We ran r²SCAN on In$_2$AlGaS$_4$ in Cm, monoclinic (under biaxial strain of +1% in the (010) plane) and found that its min. optical phonon freq. at Γ (imag. as negative) is 35.86 cm^-1, its direction-averaged optical dielectric constant is 7.465 and its mean long-wavelength refractive index is 2.732.
When SrLaAg$_2$Sb$_2$ in P$\bar{3}$m1, trigonal is calculated with GGA-PBEsol, the min. optical phonon freq. at Γ (imag. as negative) is 54.55 cm^-1.
We ran SevenNet-l3i5+D3(BJ) (machine-learned potential) on alpha-anhydrous magnesium chloride (+3.6% shear deformation between [1$\bar{1}$00] and [11$\bar{2}$0]) and found that its min. optical phonon freq. at Γ (imag. as negative) is 150.2 cm^-1.
We ran HSE on TiPd$_3$Si$_8$ in Pm$\bar{3}$m, cubic and found that its min. optical phonon freq. at Γ (imag. as negative) is -128.3 cm^-1.
When Zn3In2O6 in R3m (+3% biaxial strain in the (0001) plane, other dimensions held) is calculated with PET-OMAD-S (machine-learned potential), the min. optical phonon freq. at Γ (imag. as negative) is 54.76 cm^-1.
We ran PET-MAD-S 1.6 (machine-learned potential) on Hg5Se4Te in R-3m and found that its min. optical phonon freq. at Γ (imag. as negative) is -75.81 cm^-1.
We ran MACE-MPA-0 (machine-learned potential) on ZrCu4ZnAl2 in P4/mmm and found that its min. optical phonon freq. at Γ (imag. as negative) is 65.22 cm^-1.
When ZrPt$_2$SSe$_5$ in P3m1, trigonal is calculated with r2SCAN+D3(BJ), the min. optical phonon freq. at Γ (imag. as negative) is 24.73 cm^-1.